With vdW-DF2, we obtain for the (100) surface of Pd2CuAl (I4/mmm) (10.0 Å film) an electron work function of 4.60 eV.
Calculations on the (11-20) surface plane of Ga3AuSc2 (P3m1) (d_slab = 4.3 Å) with HSE06 yield an electron work function of 4.24 eV.
With LDA, we obtain for the (100) surface plane of Zn5Zr2Sc (I4/mmm) (d_slab = 8.9 Å) an electron work function of 3.66 eV.
Calculations on the (110) surface plane of ZnCa4Sr3 (P4/mmm) (d_slab = 13.7 Å) with PBEsol yield an electron work function of 2.68 eV.
Calculations on the (110) surface plane of Pd2Pt3Ba8 (C2/m) (d_slab = 15.3 Å) with r2SCAN+rVV10+SOC (remark: doubtful: the differences between the cells may be largely numerical noise or rounding) yield an electron work function of 2.32 eV.
With PBEsol, we obtain for the (110) surface plane of NiNb8 (I4/mmm) (d_slab = 6.8 Å) an electron work function of 4.71 eV.
With r2SCAN, we obtain for the (11-20) surface plane of IrCr (P-6m2) (d_slab = 4.0 Å) (remark: doubtful: the cells may be in different spin or electronic states, so their differences needn't come from the stated change) an electron work function of 4.09 eV.
With r2SCAN, we obtain for the (11-20) surface of AlB2-type BaGa2 (P6/mmm) (4.4 Å film) an electron work function of 2.62 eV.
Calculations on a (001) film of Ti2Co7 (about 12 Å thick) with PBEsol yield an electron work function of 4.95 eV.
Calculations on the (100) surface plane of Ga2AuPdCa (P4/nmm) (d_slab = 4.2 Å) with r2SCAN+rVV10 yield an electron work function of 3.71 eV.
Calculations on the (100) surface plane of NiFe2W (I-4m2) (d_slab = 7.2 Å) with optB86b-vdW yield an electron work function of 4.88 eV.
With HSE06, we obtain for a (001) film of AgNiO2 (about 7 Å thick (on the ordered crystal's own axes), with Au for the outermost Ag) an electron work function of 5.58 eV.
With r2SCAN+SOC, we obtain for the (010) surface plane of Zn6HfSc5 (Cmmm) (d_slab = 7.0 Å) an electron work function of 3.94 eV.
Calculations on a (110) film of TaAuAg (about 8 Å thick, with Cu for the outermost Ag) with r2SCAN yield an electron work function of 4.38 eV.
With TASK, we obtain for the (100) surface of LaAuZn2In (I-4m2) (8.7 Å film) an electron work function of 3.36 eV.
With r2SCAN, we obtain for the (100) surface plane of LaBaSi2 (Cmcm) (d_slab = 9.1 Å) an electron work function of 2.91 eV.
Calculations on the (001) surface plane of Pd5Se2 (C2/c) (d_slab = 13.6 Å) with mBEEF yield an electron work function of 5.06 eV.
With HSE06, we obtain for the (010) surface plane of IrTi (Cmcm) (d_slab = 12.2 Å) an electron work function of 4.54 eV.
With r2SCAN, we obtain for a film, in (100) orientation, of SnLa2Se5 (around 12 Å in thickness, indices relative to the ordered structure's axes, outermost Se exchanged for S) (remark: doubtful) an electron work function of 5.32 eV.
Calculations on the (10-10) surface plane of CuAu2Y3Mg3 (P-62m) (d_slab = 6.5 Å) with PBEsol yield an electron work function of 3.18 eV.
Calculations on a two-dimensional (2D) nanosheet of AlInTe3 (R3m) (2 ML) with HSE06+D3(BJ) (remark: doubtful) yield an electron work function of 5.52 eV.
Calculations on the (11-20) surface of SrNiSi2 (R3m) (3.9 Å film) with PBEsol yield an electron work function of 3.58 eV.
Calculations on the (11-20) surface plane of NbScC2 (P63/mmc) (d_slab = 8.0 Å) with PBEsol yield an electron work function of 3.63 eV.
Calculations on the (10-11) surface plane of Fe2BaH6 (P6/mmm) (d_slab = 9.2 Å) with r2SCAN+rVV10 yield an electron work function of 3.65 eV.
With r2SCAN, we obtain for the (010) surface plane of PdMo2Hf3 (Cmmm) (d_slab = 20.6 Å) an electron work function of 4.48 eV.
Calculations on the (001) surface plane of gamma-FeLiO2 (d_slab = 4.1 Å) with r2SCAN (remark: doubtful) yield an electron work function of 4.90 eV.
With PBEsol, we obtain for the (110) surface plane of Ag2Au3 (I4/mmm) (d_slab = 4.0 Å) (remark: doubtful) an electron work function of 5.10 eV.
With LDA, we obtain for the (100) surface of Zr3GeO (Cmcm) (3.5 Å film) an electron work function of 3.63 eV.
Calculations on the (110) surface of B19 WIr (Pmma) (10.5 Å film) with PBEsol yield an electron work function of 4.66 eV.
With MS0, we obtain for a two-dimensional (2D) nanosheet of SnVS2Se2 (P2/m) (2 ML) an electron work function of 5.75 eV.
Calculations on the (11-20) surface of Ti3VC2Sb2 (P3m1) (8.0 Å film) with HSE06 yield an electron work function of 4.15 eV.
Calculations on a film, in (101) orientation, of Cu3AgPd2 (t_film ≈ 8 Å, surface ∥ parent {310}_cubic, outermost Cu → Au) with HSE06 yield an electron work function of 4.61 eV.